With PET-OMat, anharmonic (SCPH), static frequency at 300 K, on a structure that the potential relaxed and DFT didn't, we obtain for Cu<sub>3</sub>KO<sub>4</sub> in P4/mmm (temperature: 300) a static frequency of the lowest Γ-point optical phonon at 300 K from SCPH with a machine-learned potential of 91 cm⁻¹.

Calculations on Zn2P2Se6 in R-3 with r²SCAN+rVV10 yield a bulk modulus K of 32 GPa.

With r²SCAN+U, we obtain for BaCoO<sub>6</sub>Te in P6<sub>3</sub>22 a calculated density of 5.39 g/cm3 and a decomposition energy (negative if stable) of 0 meV per atom.

Calculations on Li<sub>2</sub>PbS<sub>3</sub> in Cmc2<sub>1</sub> with r²SCAN+rVV10 yield a bulk modulus K of 33 GPa.

Calculations on BaFe<sub>4</sub>P<sub>4</sub>Rb in Cmmm with DFT-r2SCAN yield a volume of 20 Å3/atom.

Calculations on CrFeO<sub>6</sub>Rh<sub>2</sub> in R3 with r²SCAN+U yield a heat of formation of -1.5 eV atom⁻¹.

Calculations on Fe<sub>2</sub>P<sub>2</sub>Pa in I4/mmm with DFT-r2SCAN yield a modulus of elasticity in shear of 138.2 GPa.

Calculations on SiNBr in Iba2 with DFT-r2SCAN yield a theoretical electronic band gap of 4.9 eV.

Calculations on RbLiF$_{2}$ in I$\bar{4}$2d with DFT-HSE06 yield a theoretical electronic band gap of 8.7 eV.

Calculations on CoO<sub>7</sub>Si<sub>2</sub>Sr<sub>2</sub> in C2/c with r²SCAN+U yield a heat of formation of -3.0 eV atom⁻¹.

With revPBE+D3, we obtain for (C<sub>2</sub>H<sub>8</sub>N)<sub>2</sub>(Br<sub>2</sub>)Br<sub>2</sub> in Pbam a magnetic moment of 0.0 μB/atom.

With vdW-DF-cx, we obtain for BaI2 in P4/nmm a calculated density of 5.16 g/cm3 and a decomposition energy (negative if stable) of 62 meV per atom. Measurements on BaI2 (C23, Pnma) find a density of 5.15 g/cm³.

With DFT-HSE06, we obtain for double perovskite HoO<sub>6</sub>Sr<sub>2</sub>Ta (remark: 4f moments left out) a magnetic moment of 0.0 μB/atom.

Calculations on Li<sub>11</sub>Ni<sub>4</sub>O<sub>19</sub>Te<sub>3</sub> in P1 with r²SCAN+U (remark: the magnetic order is undecided) yield a magnetic moment of 0.0 μB/atom.

Calculations on Al<sub>2</sub>Cu<sub>9</sub>Li<sub>5</sub>Si<sub>4</sub> in P-4m2 with derived from the RPA on formation and cohesion (on PBEsol's orbitals) yield a RPA formation energy per Li atom of -0.82 eV.

With DFT-r2SCAN, we obtain for K2CoI4 in I-42m a site magnetic moment (max.) of 2.48 μ_B, a saturation magnetisation μ_0M_s of 0.12 T and a magnetic energy difference ΔE = E<sub>other</sub> − E<sub>FM</sub> (lowest-energy other order) of 1 meV per magnetic atom.

Calculations on AlF<sub>6</sub>Tl in R-3 with PBE0 yield a magnetic moment of 0.0 μB/atom.

With r²SCAN+U, we obtain for Mn7O12 in C2/m a theoretical minimum direct band gap of 1.68 eV.

Calculations on Al<sub>4</sub>CeRhSi<sub>2</sub> in P4/mmm with DFT-r2SCAN yield a calculated density of 4.74 g/cm3, a decomposition energy (negative if stable) of -52 meV per atom, a cohesive energy of the solid of 4.81 eV atom⁻¹ and an electronic density of states at the Fermi level N(E<sub>F</sub>) of 0.36 per eV per atom.

With HSEsol, we obtain for B1 OSr a heat of formation of -2.9 eV atom⁻¹. In experiments on it, the formation enthalpy is -592 kJ/mol (NaCl type, 298 K).

Calculations on AgCuO<sub>2</sub> in C2/m with r²SCAN+rVV10 yield a modulus of elasticity in shear of 21 GPa and a Young's modulus E of 57 GPa.

With optB86b-vdW, we obtain for PNH2I4 in P1 a magnetic moment of 0.0 μB/atom.

With DFT-r2SCAN, we obtain for CrMn<sub>3</sub>O<sub>8</sub> in P1 a theoretical minimum direct band gap of 0.61 eV.

With r²SCAN+rVV10, we obtain for KFe2AuTe4 in P2 a magnetic moment of 0.0 μB/atom.